Calculated properties

compound & space group & method & computed band gap E$_g$ [eV] \\
\hline
Ag$_2$PuRb$_2$Se$_4$ & No. 12 & HSE06 & 0.74 \\